Simulation summary

Task: estimate the r²SCAN+rVV10 result for AlSb2Te2Br4 in P-1, No. 2.
Answer: net magnetic moment μ 0.0 μB/atom

Q: What does the study of a defect (r²SCAN, against HSE06's band edges, with one trapped carrier's self-interaction removed) give for a carbon-for-nitrogen substitution in rock-salt AlN?
A: The defect formation energy at mid-gap under the most favorable growth conditions is 0.38 eV.

Task: estimate the DFT (r2SCAN) result for Rb3Ge4 in Immm.
Answer: volume 33 Å^3/atom

Q: What does r²SCAN+rVV10 give for ZnIO4H in Cc, No. 9?
A: The ρ_calc is 4.44 g/cm3, the signed distance to the hull of all other phases (positive above) is 56 meV atom⁻¹ and the E_coh per atom is 3.26 eV atom⁻¹.

Task: estimate the DFT (r2SCAN) result for fcc Li (210).
Answer: work function 2.9 eV
Experiment gives Li (bcc, Im-3m) a work function of 2.9 eV (polycrystal, field emission).

Task: estimate the r²SCANh result for BiLuO4 in P4/nbm, No. 125.
Answer: net magnetic moment μ 0.0 μB/atom

Q: What does DFT (r2SCAN) give for Ca4SrO5 in C2/m, No. 12?
A: The volume is 14 Å^3/atom.

Task: estimate the DFT (r2SCAN) result for Ru3Ta2Mg in P4/mmm, No. 123.
Answer: volume 16 Å^3/atom

Task: estimate the DFT (r2SCAN) result for Pd9Te4 (011) in P21/c, No. 14.
Answer: specific surface energy 0.8 J/m^2

Task: estimate the DFT (r2SCAN) result for Fe8Ir in I4/mmm.
Answer: net magnetic moment μ 2.5 μB/atom

Q: What does r²SCAN+rVV10 give for In4Sb2Se9 (101) in P21/m, No. 11?
A: The ionization potential (IP) is 5.3 eV.

Q: What does DFT (r2SCAN) give for Ni2NaS2 in P-3m1, No. 164?
A: The shear modulus G is 32 GPa and the modulus of elasticity is 84 GPa.

Q: What does DFT (r2SCAN) give for ScTiNi2Sn2 in R3m?
A: The net magnetic moment μ is 0.0 μB/atom.

Task: estimate the DFT (r2SCAN) result for lithium at an interstitial site in WScN3 in R3c, No. 161 (remark: may include the filling of a band).
Answer: interstitial lithium binding energy 0.06 eV and intercalation voltage for one added Li atom 0.06 V

Q: What does DFT (r2SCAN) give for Nb7CoBa8O28 in Cm, No. 8 (remark: the magnetic order is undecided)?
A: The net magnetic moment μ is 0.1 μB/atom.

Task: estimate the DFT (r2SCAN) result for LaO3 in Cmcm, No. 63.
Answer: theoretical electronic band gap 0.8 eV

Task: estimate the DFT (r2SCAN) result for Hf2CdN3 (102) in Pnma, No. 62.
Answer: specific surface energy 1.0 J/m^2

Task: estimate the r²SCAN+rVV10 result for MoSc3N4 in I-43m, No. 217.
Answer: volume 11 Å^3/atom

Task: estimate the r²SCANh result for NbBi3La12O28 in C2/m, No. 12.
Answer: net magnetic moment μ 0.0 μB/atom

Q: What does DFT (r2SCAN) give for Zr2O (021) in Pbcn, No. 60?
A: The work function is 3.6 eV.

Q: What does hybrid DFT (HSE06) give for HgAl2Te4 in I-4?
A: The theoretical minimum vertical gap between the valence and conduction bands is 1.92 eV and the theoretical band gap with SOC is 1.63 eV.

Task: estimate the DFT (r2SCAN) result for LaGd3Mo6O24 in P1.
Answer: theoretical electronic band gap 3.7 eV

Q: What does DFT (r2SCAN) give for WTi3C4 in R-3m, No. 166?
A: The crystal elongation from the Wulff construction is 1, the degree of flatness of the equilibrium particle shape is 1, the percentage of total facet area from the dominant form in the equilibrium morphology is 100 %, the Wulff-shape surface energy Σγ_hkl A_hkl/ΣA_hkl is 1.599 J/m^2, the formation energy of a 5 nm nanoparticle is -0.598 eV atom⁻¹ and the sphericity Ψ of the equilibrium particle shape is 0.81.

Q: What does hybrid DFT (HSE06) give for CuNd2BaO5 in P4/mbm, No. 127 (remark: 4f levels left out)?
A: The theoretical minimum vertical gap between the valence and conduction bands is 3.88 eV and the theoretical band gap with SOC is 3.59 eV.

Q: What does DFT (r2SCAN) give for TiHf3C4 (100) in Pm-3m, No. 221 (remark: on the HfTiC2 side of (100), C next to Hf, H to C and Hf)?
A: The energy barrier for CH4 dissociation from the molecularly adsorbed state (r²SCAN) is 1.17 eV, the r²SCAN barrier height E_b for dissociative chemisorption of gaseous CH4 is 1.033 eV and the transition-state energy E_TS for dissociative adsorption of CH4 (r²SCAN) is 1.03 eV.

Task: estimate the the study of a defect in HSE06 (in r²SCAN's lattice) result for a europium-for-tin substitution in SnGe4O9 in C2, No. 5.
Answer: HSE06 donor charge transition level below the conduction band minimum 3.05 eV and HSE06 depth of the defect's deepest level from the nearer band edge 1.70 eV

Task: estimate the r²SCAN+rVV10 result for Mg4TeSe3 in R3m.
Answer: volume 28 Å^3/atom

Task: estimate the RPBE result for the (10-12) surface of PrAgGe in P63mc.
Answer: RPBE-calculated hydrogen adsorption energy ΔE_H* -0.68 eV, adsorption energy of CO calculated with the RPBE functional -0.82 eV and E_ads(H) − E_ads(CO) (RPBE) 0.14 eV

Q: What does hybrid DFT (HSE06) give for Hf3CaN4 in P63/mmc, No. 194?
A: The theoretical electronic band gap is 0.0 eV.

Q: What does DFT (r2SCAN) give for Sn3In3La2 (112) in Pmmm, No. 47 (remark: on (112), C next to In, O to In and La)?
A: The energy barrier for CO2 dissociation from the molecularly adsorbed state (r²SCAN) is 0.72 eV, the r²SCAN barrier height E_b for dissociative chemisorption of gaseous CO2 is 0.40 eV and the transition-state energy E_TS for dissociative adsorption of CO2 (r²SCAN) is 0.40 eV.

Q: What does DFT (r2SCAN) give for SiTe3 in Pnma, No. 62?
A: The formation enthalpy is 0.0 eV atom⁻¹.

Q: What does DFT (r2SCAN) give for Fe2PrGeC (111) in Cmcm, No. 63?
A: The specific surface energy is 1.7 J/m^2.